When the (20-1) surface of Zr3Fe (space group C2/m) (ending in Zr over ZrFe) is calculated with r²SCAN, the E_vac − E_F is 3.16 eV.
When a (10-11)-oriented surface of hexagonal Laves phase TaCr2 (Ta-terminated, with 2 Cr beneath) is calculated with r²SCAN, the E_vac − E_F is 4.38 eV.
When a (1 0 1)-oriented surface of LuTiSi (space group P4/nmm) (terminated by half a layer of Si, with Ti beneath) is calculated with r²SCAN, the E_vac − E_F is 4.62 eV.
When the (0001) surface of RuNb3S6 (space group P6322) (ending in 3 S over 3 Nb) is calculated with r²SCAN, the E_vac − E_F is 6.23 eV.
When a (0001)-oriented surface of PtTe (space group R-3m) (Te-terminated, with Pt beneath) is calculated with r2SCAN+rVV10, the E_vac − E_F is 4.77 eV.
We ran r²SCAN on a (10-11)-oriented surface of Ni3AuSi6 (space group R-3m) (Si-terminated, with Si, Ni and Au beneath) and found that its E_vac − E_F is 4.92 eV.
We ran r²SCAN on a (01-12)-oriented surface of ternary skutterudite Rh2Ge3Se3 (space group R-3) (Se-terminated, with Ge beneath) and found that its E_vac − E_F is 4.77 eV.
We ran r²SCAN on a (1 0 1)-oriented surface of MgVRhIr (space group P4mm) (terminated by half a layer of Mg, with Rh beneath) and found that its E_vac − E_F is 4.09 eV.
When the (0001) surface of Zr2CO (space group R3m) (ending in O over Zr) is calculated with r²SCAN, the E_vac − E_F is 5.52 eV.
We ran r²SCAN on a (10-12)-oriented surface of DyCuPb (space group P63mc) (Cu-terminated, with Pb beneath) and found that its E_vac − E_F is 3.71 eV.
When a (0 1 0)-oriented surface of Ti4GaC2 (space group Cmcm) (terminated by 2 Ti, with Ti beneath) is calculated with r²SCAN, the E_vac − E_F is 3.59 eV.
We ran r²SCAN on a (1 0 2)-oriented surface of Co2Si3 (space group P-4c2) (Si-terminated, with Si and Co2Si beneath) and found that its E_vac − E_F is 4.84 eV.
We ran r²SCAN on a (1 0 0)-oriented surface of Cr4As3 (space group Cm) (As-terminated, with Cr beneath) and found that its E_vac − E_F is 4.86 eV.
We ran r²SCAN on a (1 0 0)-oriented surface of Heusler Pd2HfSn (HfSn-terminated, with 2 Pd beneath) and found that its E_vac − E_F is 3.72 eV.
We ran r²SCAN on a (01-12)-oriented surface of SrCa3Mg8 (space group R3m) (terminated by 6 Mg, with SrCa beneath) and found that its E_vac − E_F is 3.78 eV.
When a (1 0 0)-oriented surface of ScMn4Al8 (space group I4/mmm) (ScAl4-terminated, with Al beneath) is calculated with r²SCAN, the E_vac − E_F is 4.39 eV.
We ran r²SCAN on a (10-11)-oriented surface of WCo7 (space group P-6m2) (terminated by 2 Co, with WCo beneath) and found that its E_vac − E_F is 4.62 eV.
When a (0001)-oriented surface of Sc5Ti3N8 (space group R-3m) (terminated by half a layer of Sc, with 4 N beneath) is calculated with r²SCAN, the E_vac − E_F is 3.53 eV.
We ran r2SCAN+rVV10 on the (0001) surface of As8Te9 (space group R-3m) (ending in Te over As, Te, As, Te, Te, As, Te, As, Te and As) and found that its E_vac − E_F is 4.53 eV.
When the (0001) surface of Hf3ZrN4 (space group P63/mmc) (ending in half a plane of Hf over N) is calculated with r²SCAN, the E_vac − E_F is 4.20 eV.
We ran r²SCAN on a (1 0 0)-oriented surface of Ca4Ti4O11 (space group P1) (terminated by 2 O, with O beneath) and found that its E_vac − E_F is 3.61 eV.
We ran r²SCAN on a (0001)-oriented surface of Mg2Ni3Ga (space group R-3m) (Mg-terminated, with 3 Ni beneath) and found that its E_vac − E_F is 3.25 eV.
We ran r²SCAN on a (10-10)-oriented surface of Hf2Ti3N4 (space group P-3m1) (terminated by Hf (out of HfTiN), with TiN (out of HfTiN) and TiN2 beneath) and found that its E_vac − E_F is 3.70 eV.
When a (0 1 1)-oriented surface of Y6Co2Zn (space group Immm) (Y-terminated, with Co beneath) is calculated with r²SCAN, the E_vac − E_F is 3.00 eV.